Calculated properties

PBE+D3(BJ) gives a 2D sheet of Ga2 Se1 Te1 in P3m1, No. 156 (layer count 1) a cleavage energy E_cl of 0.31 J/m2.
PBE+D3(BJ) gives a 2D sheet of Hf1 Se8 V1 Zr2 in C2/m, No. 12 (thickness of 2 layers) (remark: doubtful) a cleavage energy E_cl of 0.50 J/m2.
LDA predicts that a 2D sheet of As2 Sb2 Se3 Te3 in Cm, No. 8 (thickness of 2 layers) has a cleavage energy E_cl of 0.41 J/m2.
CHGNet 0.3.0+D3(BJ) (machine-learned potential) gives a sheet of WMoO4 in Cm (1 layer) a cleavage energy E_cl of 0.35 J/m2.